AM05 gives Cu12InGaSn2 [P-6m2, #187] a density of states N(E) averaged over approximately EF ± 0.4 eV of 0.288 states/eV per atom.